Calculated properties

Q: What does WC give for anatase HfO2 (I4_1/amd)?
A: The energy relative to the fluorite phase is -12.98 meV/atom.